First-principles data

At the r²SCAN+rVV10 level, Zr5C2N3 [C2/m] (+0.75% uniaxial strain along [100]) shows an average DOS within approximately ±0.2 eV of the Fermi level of 0.268 states/eV per atom.
At the rSCAN level, WMoN2 [P63/mmc] (+3% biaxial strain in the (0001) plane, other dimensions held) shows an average DOS within approximately ±0.2 eV of the Fermi level of 0.369 states/eV per atom.
According to PBE, PtNiSi2 [Pmn21, orthorhombic] (+1.5% axial strain in the [010] direction) has an average DOS within approximately ±0.2 eV of the Fermi level of 0.300 states/eV per atom, a strain energy per atom of 1.459 meV/atom and a uniaxial normal stress (compression negative) of 2.260 GPa.
At the PBE level, Ge2Zn2SeTe3 [P4/mmm, tetragonal] (remark: doubtful) shows an average DOS within approximately ±0.2 eV of the Fermi level of 0.226 states/eV per atom.